Simulation summary

crystal & space group & case & method & remark & result \\
\hline
monoclinic gallia & - & B atom occupying a Ga lattice site, tetrahedrally coordinated Ga site, neutral charge state, B displaced off-site after relaxation, defect density 1×10^20 cm^-3, orientational average & PBEsol (partly with r2SCAN force constants) + T-matrix and Boltzmann transport & the same calculation in r2SCAN missed its lab check & κ$_{ph}$ at 300 K for a 20 nm phonon-boundary scattering length 5.13 W/mK; κ$_{ph}$ at 300 K for a 100 nm phonon-boundary scattering length 8.05 W/mK; κ$_{ph}$ at 300 K for a 1000 nm phonon-boundary scattering length 11.9 W/mK \\
cubic BAs & F-43m & Sn on B's site, charge +1 & DFT-HSE06 & from a small supercell, whose images affect the defect strongly & diagonal element of the isotropic on-site force-constant matrix of Sn 20.5 eV/Å² \\
quartz (silicon dioxide) & P3$_{2}$21, No. 154 & As interstitial & DD-RSH-CAM & - & shortest As–Si separation, defect charge -3 2.39 Å \\
an O vacancy near the interface of SiO2 on the polar faces of 4H-SiC & - & 2.5 Å into the amorphous SiO2 from interface 2, the C face, (000-1), of 4H-SiC against SiO2, at a site bonded to 2 Si & DFT-r2SCAN & one site in one model; shallow levels aren't counted & charge state stable throughout the bandgap of 4H-SiC 0.00 e \\